Simulation summary

## an O vacancy with added 2 H near the interface of SiO2 on the polar faces of GaN, 0.7 Å into the amorphous SiO2 from interface 1, the Ga face, (0001), of GaN against SiO2
HISS results
remark: one site in one model; a metastable level in HSE06; the passivant doesn't stay bonded at the defect; the same calculation in HSE06 missed its lab check
transition level above valence band of GaN (+4/+3): 2.31 eV

## N vacancy with added H near the Al2SiO5/GaN(0001) interface, 1.5 Å inside GaN from interface 1, Al2SiO5/GaN on the (0001) Ga face
HSE06 hybrid DFT results
remark: one site in one model; a metastable level; the passivant doesn't stay bonded at the defect; includes a wider rearrangement of the stack; its depth differs with its charge; this method missed its lab check
transition level above valence band of GaN (+4/+3): 2.69 eV
transition level above valence band of GaN (+3/+2): 0.91 eV

## near-interface Ga dangling bond (three N neighbours) with an extra H, Si3N4 on GaN(1-100), 0.6 Å from interface 1 on the GaN side
HISS results
remark: one site in one model; a metastable level in HSE06; a lower structure may be missing; the carrier is trapped on other atoms nearby; the same calculation in HSE06 missed its lab check
transition level above valence band of GaN (+1/0): 1.36 eV

## H interstitial near where HfO2 meets the (0001) face of GaN, z = 0.1 Å into the GaN from interface 2, GaN N face (000-1) against HfO2, coordination 1 N (q = +1) and 2 Hf (q = -1)
TASK results
remark: one site in one model; the same calculation in HSE06 missed its lab check
transition level above valence band of GaN (+1/-1): 2.47 eV

## an O vacancy with 2 N in place of 2 O beside it near the interface of Al2O3 on GaN(0001), 0.8 Å into the amorphous Al2O3 from interface 1, the Ga face, (0001), of GaN against Al2O3
HSE06 hybrid DFT results
remark: one site in one model; a metastable level; its depth differs with its charge; this method missed its lab check
transition level above valence band of GaN (-1/-2): 2.54 eV